First-principles data

CsCl-type IrAl(110) with 15.8 O atoms per nm², deposited at random and annealed, mean of 2 samples, 101 Å² surface cell | PBEsol + Boltzmann transport (remark: the same calculation in r2SCAN missed its lab check on pure metals; a wider cell would probably scatter more) | surface diffuseness 1 − p (0 = fully specular) 0.523 | one surface's contribution to (ρ − ρ_0)d in a thick film, averaged over all current directions 21.37 μΩ cm nm | resistivity increase due to surface scattering times film thickness, per surface, for thick films carrying current along [001] 16.08 μΩ cm nm | resistivity increase due to surface scattering times film thickness, per surface, for thick films carrying current along [11̄0] 26.48 μΩ cm nm
orthorhombic V₂IrB₂ [Pnnm], r2SCAN structure, axes c < a < b | HSE | ρλ along the a axis at constant λ 19.1 ×10⁻¹⁶ Ω m² | ρλ along the b axis at constant λ 14.9 ×10⁻¹⁶ Ω m² | (ρ₀λ)_c, constant mean free path 10.7 ×10⁻¹⁶ Ω m² | ratio λ/⟨σ⟩ of mean free path to direction-averaged conductivity (constant λ) 14.1 ×10⁻¹⁶ Ω m²